Simulation summary

We ran PBE0-D3(BJ)//ωB97X-D3(BJ) on the gas-phase dissociative ionization e⁻ + SnF4(NHMe2) → SnF4⁺ + HNMe2 + 2 e⁻ (remark: not checked against measurements) and found that its thermodynamic energy threshold E_thr at 0 K is 15.25 eV.
We ran HSE on interstitial H near the interface of amorphous SiO2 on amorphous InGaZnO4 (model 2) (5.1 Å into the amorphous InGaZnO4 from interface 2, bonded to 1 O at charge +1, bonded to 1 Ga at charge -1) (remark: one site in one model; one charge is only metastable; this method missed its lab check) and found that its E(+1/-1) − E_V, with E_V of amorphous InGaZnO4 is 3.83 eV, its trap depth below the conduction band of amorphous InGaZnO4, +1/-1 transition is -1.20 eV, its E(+1/-1) − E_V, with E_V of amorphous SiO2 is 4.58 eV and its trap depth below the conduction band of amorphous SiO2, +1/-1 transition is 2.89 eV.
We ran ωB97M(2)//PBE0-D3(BJ) on the gas-phase reaction Si(OMe)3(O2CH) → Si(OMe)3 + O2CH (remark: not checked against measurements) and found that its bond dissociation energy at 298 K (as an enthalpy) is 535.9 kJ mol⁻¹.
When the reaction Ni(CH3C(O)CHC(CH2)O)* → Ni* + CH3C(O)CHC(CH2)O* on Ni(111) is calculated with harmonic transition-state theory on RPBE//rev-vdW-DF2, the base-10 logarithm of the forward reaction rate constant in s⁻¹ at 200 °C is 3.3, the base-10 logarithm of the forward reaction rate constant in s⁻¹ at 300 °C is 5.0, the base-10 logarithm of the forward reaction rate constant in s⁻¹ at 400 °C is 6.2 and the log10 of the reverse rate constant in s⁻¹ at 300 °C, per site at unit coverages is 12.1.
We ran binary-encounter-Bethe (BEB) theory on Hartree-Fock orbitals with an ωB97M-V threshold on gaseous BH2(iPr) (name: isopropylborane) (remark: not checked against measurements) and found that its k_ion (Maxwellian electrons, k_BT = 2 eV) is 1.5e-16 m³/s, its k_ion (Maxwellian electrons, k_BT = 3 eV) is 1.5e-15 m³/s, its k_ion (Maxwellian electrons, k_BT = 5 eV) is 1.2e-14 m³/s and its k_ion (Maxwellian electrons, k_BT = 10 eV) is 6.9e-14 m³/s.
We ran ωB97M-V//r²SCAN+rVV10 with a CCSD(T) cluster correction on the etch step (*O)2Si(OH)2 + HCl(g) → (*O)2SiCl(OH) + H2O(g) (HCl replacing OH) on amorphous SiO2 surface with 4.1 OH nm⁻² (initial d(Si–O) = 1.60, 1.63, 1.64, 1.64 Å at one Si site, 1.45 nm² supercell) (remark: not checked against measurements; one patch of a glass that a learned potential made; one site of one small amorphous model; the surface is metastable, as it has a lower form) and found that its reactant adsorption energy before reaction (negative means binding) is -0.29 eV, its reaction energy at infinite separation of both reactants and products is 0.33 eV, its energy of the adsorbed products relative to the separated reactants, before desorption is 0.23 eV and its product desorption energy is 0.09 eV.
When a Ga atom (neighbours O at 1.78, 1.80, 1.84 and 1.88 Å; nearest metal Ga at 3.01 Å; 2.28 Å from the defect) at an O vacancy (charge +1; the missing O was bonded to 3 Ga; nearest metals Ga at 1.5 Å, Ga at 1.8 Å, Ga at 2.3 Å, Ga at 3.2 Å and Ga at 3.3 Å) in Ga2O3 (amorphous) is calculated with LAK on r²SCAN geometries (remark: a learned potential made the glass; this form is never the stable one in HSE06), the s-channel spin population in the atom's projector augmented-wave sphere is -0.002 electrons, the p contribution to the atom's net spin in its projector augmented-wave (PAW) sphere is -0.005 electrons and the local d spin magnetization in the PAW sphere is 0.000 electrons.
We ran r²SCAN on lithium metaniobate in R3c (LiNbO3-type crystal, [1-100] shear loading on (11-20), cell otherwise free to relax) and found that its shear stress based on instantaneous area at a shear strain γ of 1.4% is 1.00 GPa, its shear stress based on instantaneous area at a shear strain γ of 3.5% is 2.48 GPa, its shear stress based on instantaneous area at a shear strain γ of 7% is 4.89 GPa, its shear stress based on instantaneous area at a shear strain γ of 10.5% is 7.01 GPa, its shear stress based on instantaneous area at a shear strain γ of 14% is 8.50 GPa and its shear stress based on instantaneous area at a shear strain γ of 15.8% is 8.97 GPa.